First-principles data

Mg₁₂In₃Bi (space group P4/mmm) by LDA (remark: doubtful) → DOS within ~0.4 eV of EF 0.362 states/eV per atom
NbW₃Se₈ (space group Pmm2), I replacing Se (site 2 of 4), 1 of 16 replaced by HSE06+D3(BJ) → DOS within ~0.4 eV of EF 0.177 states/eV per atom
Mg3Y3IrZn2 (space group P-62m) by r2SCAN → volume 22 Å^3/atom
InGaPAs(010) (space group Pmm2), film thickness 18.3 Å by HSE06 → calculated energy gap 1.3 eV
Bi3SbSe6 (space group P21/m), (010) surface, 4.1 Å film by HSE06 → electron affinity χ 3.5 eV
Nb3N (space group Pnma) by PET-MAD-S 1.6 (machine-learned potential) → formation energy -0.7 eV per atom
Sn₄CdHgSe₂Te₄ (space group C2) by HSE06 → DOS within ~0.4 eV of EF 0.253 states/eV per atom
BaIrNiCu (space group R3m) by r2SCAN → DOS within ~0.2 eV of EF 0.489 states/eV per atom, mean Fermi speed 3.269 10⁵ m/s